amorphous oxide with a metal composition of In:Ga:Zn = 1:1:2, Ga atom (bonded to 4 O; 3.60 Å from the defect) at an O vacancy with one H 4.8 Å away (charge -1; as H on metal; the missing O was bonded to 1 In and 2 Zn; the metals nearest to the vacant site are In at 1.4 Å, Zn at 2.0 Å, Zn at 2.5 Å, Zn at 3.1 Å and Zn at 3.3 Å) / LAK on r²SCAN geometries (remark: such values missed their lab check; a learned potential made the glass; metals trap two of the electrons, and in HSE06 such forms are almost never as stable as charge +1) / quadrupole coupling C_Q of ⁷¹Ga 27.0 MHz
amorphous In2O3, In atom (bonded to 6 O; 2.59 Å from the defect) at an O vacancy (charge +2; the missing O was bonded to 3 In; nearest metals In at 2.3 Å, In at 2.3 Å, In at 2.6 Å, In at 3.0 Å and In at 3.5 Å) / HSE06 on r²SCAN geometries (remark: such values missed their lab check, which had only other elements; a learned potential made the glass; includes a lasting rearrangement of the glass) / quadrupole coupling C_Q of ¹¹⁵In 217 MHz
amorphous Si2N2O (NH2: 1.7 nm⁻², OH: 3.4 nm⁻², NH: 3.4 nm⁻²), Hf atom (bonded to 4 N, and to O of the surface) of intact adsorbed Hf(NMe2)4, at a coverage of 0.85/nm² / PBEsol ΔSCF on r²SCAN+rVV10 geometries (remark: its lab check passed, but had no case like this; one small patch, and a learned potential made the glass; the surface is metastable, as it has a lower form; its calibration, in a metal, may not carry over; less sure for a transition metal in a compound) / core-level Hf 4f7/2 binding energy (from the vacuum level of the adsorbate-free surface, calibrated to one measured line) 19.96 eV
W(C2H4)(CO)5⁻(g, loosely bound complex) → W(C2H4)(CO)4⁻(g) + CO(g) / ωB97M-V//ωB97X-D3(BJ) (remark: not checked against measurements) / dissociation energy at 0 K 0.55 eV